Computed values

1. bare GaN(10-10) slab, etch step HBr(g) → Br (on 1 Ga) + H (on 1 N) (HBr splitting its H-Br bond, starting over Ga and N), periodic slab with a lateral area of 0.99 nm²: RPBE//r2SCAN+rVV10 (remark: not checked against measurements) E_rxn (product minus isolated reactants) -2.60 eV
2. the reaction Ti(N(CH3)2)N* → TiN* + N(CH3)2* on N/Ti-terminated TiN(100): optB88-vdW//rev-vdW-DF2 (remark: this method puts whole depositions too far uphill) reaction energy at infinite separation of the adsorbed species 1.27 eV
3. bare tetragonal W2N(001), of the β-Mo2N type, reaction H2 → H* + H* (on the surface's metal atoms), lateral cell area: 1.46 nm²: rev-vdW-DF2//r2SCAN+rVV10 (remark: not checked against measurements; its electronic state is in doubt; the slab has a lower form) adsorbed-product state energy with respect to the isolated reactants (with annealing of the surface) -1.10 eV
4. ligand dissociation step AlH(Me-amd)(ad) → AlH(ad) + Me-amd(ad) on rhodium (111), Me-amd: N,N'-dimethylacetamidinate: optB88-vdW//rev-vdW-DF2 (remark: this method puts whole depositions too far uphill) reaction energy at infinite separation of the adsorbed species 0.70 eV
5. amorphous Si3N4 with 4.3 NH2 and 4.3 NH per nm², reaction N-H* + HfCp(OMe)3 → N-Hf(C5H5)(OMe)2* + MeOH (HfCp(OMe)3 = (cyclopentadienyl)trimethoxohafnium), 1.16 nm² cell: HSE06-D3(BJ)//r2SCAN+rVV10 (remark: not checked against measurements; its edge-sharing tetrahedra may be unusually reactive; one patch of a glass that a learned potential made; the slab has a lower form) reaction energy before product desorption, relative to the separated reactants -0.66 eV, ΔE, separated reactants → separated products -0.31 eV, by-product desorption energy 0.35 eV
6. the reaction SiHF* → SiH* + F* on Ru(0001): rev-vdW-DF2 (remark: not checked against measurements; a bond is so stretched that an adsorbate may be little more than its pieces) reaction energy at infinite separation of the adsorbed species 1.15 eV
7. clean GaN(10-10) surface, reaction Ga(CH3)3(g) → Ga(CH3)2* + CH3* (dissociative adsorption; Ga(CH3)2 goes to the N atom and CH3 to the Al atom) at two bonded surface atoms (bare Al and bare N), 1.32 nm² slab cell: rev-vdW-DF2//r2SCAN+rVV10 (remark: not checked against measurements) energy change on going from the separated reactants to the product -2.26 eV
8. the reaction HI* + O* → OH* + I* on Si-terminated tetragonal MoSi2(112): rev-vdW-DF2 (remark: not checked against measurements) reaction energy at infinite separation of the adsorbed species -1.71 eV
9. bare W(110), reaction thiophene → C4H4S* (with its ring open), 1.13 nm² cell: optB88-vdW//r2SCAN+rVV10 (remark: not checked against measurements) reaction energy before product desorption, relative to the separated reactants -3.97 eV
10. SiCl2N(C(CH3)(NCH3))(CH3)* → Me-amd* + SiCl2* on the Si-terminated NiSi2(111) surface, Me-amd: N,N'-dimethylacetamidinate: optB88-vdW//rev-vdW-DF2 (remark: not checked against measurements) reaction energy at infinite separation of the adsorbed species 0.16 eV
11. CH3CH(CH2)CH3 transfer from adsorbed CpAl(CH3CH(CH2)CH3)2 to the Al/Co-terminated CoAl(110) surface to leave adsorbed CpAl(CH3CH(CH2)CH3): optB88-vdW//rev-vdW-DF2 (remark: this method puts whole depositions too far uphill; the program warned about an electronic state) reaction energy at infinite separation of the adsorbed species -0.43 eV
12. clean (001) surface of silicon with 2×1 periodicity, reaction SiH2(g) → SiH2* (addition to dangling bonds; the Si atom bridges the two sites) at the two atoms of one dimer (bare Si and bare Si), 2.36 nm² slab cell: r2SCAN+rVV10 (remark: not checked against measurements; a structure isn't fully relaxed) energy change on going from the separated reactants to the product -3.72 eV
13. pristine Cu(111), reaction RuCpEt(CO)2 → Ru(C5H5)(CO)2* + Et* (RuCpEt(CO)2 = dicarbonyl(cyclopentadienyl)(ethyl)ruthenium), lateral cell area: 0.88 nm²: r2SCAN+rVV10 (remark: not checked against measurements) reaction energy before product desorption, relative to the separated reactants -1.69 eV
14. amorphous TiO2 with 4.1 OH per nm², carrying the product of O-H* + Ru(tmm)(CO)3 → O-Ru(CO)3(tmm·H)*, reaction Ru(CO)3(tmm·H)* + H2 → RuH(CO)3(tmm·H)* + H* (with that H on an atom that held the fragment, and then RuC7H8O3 leaves to the gas), 1.46 nm² cell: rev-vdW-DF2//r2SCAN+rVV10 (remark: not checked against measurements; one patch of a glass that a learned potential made) reaction energy before product desorption, relative to the separated reactants -0.26 eV, ΔE, separated reactants → separated products 0.46 eV, by-product desorption energy 0.72 eV
15. Cl-covered Si(001)-2×1, strained by +1.5% in its plane, reaction C (second layer) + Si (top layer) → C (top layer) + Si (second layer) (direct exchange between the top two layers; the two bonded atoms swap places directly, with no adatom or vacancy to help), 2.44 nm² cell: rev-vdW-DF2//r2SCAN+rVV10 (remark: not checked against measurements) energy change of the reaction 1.16 eV
16. methylated amorphous SiO2 (a model of SiOCH), with 2.8 Si-CH3 and 1.4 OH per nm², carrying the product of O-H* + Ru(PhEt)(Et-chd) → O-Ru(PhEt)(Et-chd·H)*, reaction Ru(PhEt)(Et-chd·H)* + H2 → Ru(Et-chd·H)(H2)* + PhEt (with further changes of bonds), lateral cell area: 1.45 nm²: optB88-vdW//r2SCAN+rVV10 (remark: not checked against measurements; a structure isn't fully relaxed; one patch of a glass that a learned potential made; other bonds change too; the slab may have a lower form) reaction energy before product desorption, relative to the separated reactants -0.16 eV, ΔE, separated reactants → separated products 0.53 eV, by-product desorption energy 0.70 eV
17. reaction HCl* → Cl* + H* on Ni/Si-terminated NiSi(111) precovered with 3.5 Cl per nm², simulation cell of 1.16 nm² in the surface plane: optB88-vdW//rev-vdW-DF2 (remark: not checked against measurements; the layer rearranges into a higher form than its reference, and a lower one may exist) reaction energy at infinite separation of the adsorbed species -0.86 eV
18. the reaction Ta((CH3)3CNH2)(NH)* → Ta(NH)* + (CH3)3CNH2* on N-terminated ε-TaN(10-11): rev-vdW-DF2 (remark: this method puts whole depositions too far uphill) reaction energy at infinite separation of the adsorbed species -0.22 eV
19. the reaction MoCl5* → MoCl4* + Cl* on Mo(321): rev-vdW-DF2 (remark: this method puts whole depositions too far uphill) reaction energy at infinite separation of the adsorbed species -1.16 eV
20. a-Al2O3 slab with 7.2 surface OH per nm², reaction [C4H12NSi]* + Mo(cht)(CO)3 → [C4H12NSi]Mo(cht)(CO)2* + CO (Mo(cht)(CO)3 = tricarbonyl(cycloheptatriene)molybdenum) at a full inhibitor layer of bis(dimethylamino)dimethylsilane (bound by SiMe2(NMe2)2 + H* → SiC4H12N* + C2H7N; 1.8 per nm²), lateral cell area: 1.11 nm²: optB88-vdW//r2SCAN+rVV10 (remark: not checked against measurements; one patch of a glass that a learned potential made; the slab has a lower form) reaction energy before product desorption, relative to the separated reactants 0.69 eV, ΔE, separated reactants → separated products 0.95 eV
21. non-crystalline Hf2Si2O5N2, reaction Hf-N + HF → Hf-F + H-N of one molecule with one Hf-N bond, at one 2.33 Å bond picked for a low transition state, with the attacked Hf bonded to 3 N and 2 O, and the leaving N to 2 Si and 2 Hf at angles of 85°, 87° and 141° to the bond: rev-vdW-DF2 on r2SCAN+rVV10 geometries (remark: the same calculation in r2SCAN+rVV10 missed its lab check on reaction energies; a learned potential made the glass; other bonds change too; the search is unsure in glasses with a metal; the molecule falls apart with no barrier; the attacked bond doesn't fully break) energy of the product minus that of the free molecule plus the empty glass -1.33 eV
22. a-SiCN:H with 21 at.% H (modeled as Si46N32C26H28), reaction Si-C + HF → Si-F + H-C of one molecule with one Si-C bond, for one representative 1.91 Å Si–C bond, attacked Si coordinated by 2 N and 2 C, leaving C by 1 H and 3 Si, at 97°, 112° and 127° to the breaking bond: r2SCAN+rVV10 (remark: this method missed its lab check on reaction energies; the glass is a bond-switching model; this glass's gap and easiest reactions may be those of defects) energy of the product minus that of the free molecule plus the empty glass 0.43 eV
23. hydroxylated monoclinic ZrO2(-111), with 4.5 bridging OH per nm², reaction O-H* + O-HfCl3* → (O)2HfCl2* + HCl (later ligand exchange; following O-H* + HfCl4 → O-HfCl3* + HCl; the grafted Hf is bonded to two O and one OH of the surface), 1.33 nm² cell: rev-vdW-DF2//r2SCAN+rVV10 (remark: not checked against measurements) ΔE_rxn (separated products) 2.00 eV, reaction energy including product desorption, at the best site found 1.74 eV, reaction energy with products still adsorbed 1.41 eV, product desorption energy 0.58 eV
24. H-covered Si(001)-2×1, with one Ga atom just under the site, reaction H* + H* → H2(g) (recombinative desorption) at the two atoms of one dimer (Si-H and Si-H), 2.36 nm² cell: RPBE//r2SCAN+rVV10 (remark: not checked against measurements) ΔE_rxn (separated products) 1.27 eV, reaction energy with products still adsorbed 1.30 eV, product desorption energy -0.02 eV